* Ag2Zn2TeO6 (C2/m): r2SCAN meta-GGA average ħω_LO 55 meV
* alpha-MoO₃: r²SCAN+rVV10 and r²SCAN average ħω_LO 83 meV